Calculated properties

Si: silicon with 2 C, 1 Ge and 1 H added, and 1 Si removed, in charge state −1, structure 416c01 / PBEsol / relative energy (starting structure = 0) -0.39 eV